Computed values

Compound	Space group	Method	Remark	Formation energy referenced to the P63/mmc phases of VRu3 and MoRu3 [meV/atom]
orthorhombic Mo1 Ru12 V3	Imm2, no. 44	DFT-HSE06	doubtful: it includes the strain energy of another functional's geometry	0.317